Computed values

| compound | symmetry | system | method | remark | result | experimental value |
|---|---|---|---|---|---|---|
| MgIn14RuO24 | C2 | - | r²SCAN | the magnetic order is undecided | magnetic moment 0.05 μB/atom | - |
| CrV2Te3 | Cmcm | - | r²SCAN+rVV10 | - | volume 22.7 Å³/atom | - |
| Al2BiLaO6 | #36 | (110) surface | r²SCAN | - | ionization potential 6.80 eV | - |
| ScSmS3 | #62 | - | r²SCAN | 4f moments left out | magnetic moment 0.00 μB/atom | - |
| Lu16O23 | #1 | - | r²SCAN | - | shear modulus 72 GPa; Young's modulus 186 GPa | - |
| FeSrO3 | #221 | ion: H, by: interstitial, directions: 3 | HSE06 (on a learned potential's structures, which DFT didn't relax again where its forces were small, with any size correction from that potential's own relaxations, and in HSE06's lattice) | - | migration barrier for interstitial H in all three directions, by HSE06 0.28 eV | - |
| CsSc5Hf2Te12 | C2/m | - | r²SCAN+rVV10 | - | shear modulus 15 GPa; Young's modulus 37 GPa | - |
| Ba3V2O8 | R-3m | - | r²SCAN | - | static dielectric constant 19.4 | static permittivity = 13 (ceramic, at microwave frequency) |
| PbCl4 | #15 | - | r²SCAN+rVV10 | - | shear modulus 6 GPa; Young's modulus 14 GPa | - |
| Ni5Ac | #191 | - | r²SCAN | - | root-mean-square Fermi velocity 3.42 10⁵ m/s; plasma frequency along a 3.70 eV; plasma frequency along b 3.70 eV; plasma frequency along c 4.32 eV | - |
| InHg2Au2Pd9Sb2 | #99 | - | r²SCAN | - | formation energy -0.31 eV/atom | - |
| MoNb2TiO10 | #4 | - | HSE | - | computed band gap 2.71 eV | - |
| GaSrLiO3 | #9 | - | r²SCAN | - | bulk modulus 64 GPa | - |
| Al2Fe3CO2 | #164 | - | r²SCAN | - | volume 10.6 Å³/atom | - |
| Zr5Te4 | #87 | - | r²SCAN+rVV10 | - | magnetic moment 0.00 μB/atom | - |
| Ti2NiCuBa4O12 | #12 | - | r²SCAN | - | shear modulus 62 GPa; Young's modulus 159 GPa | - |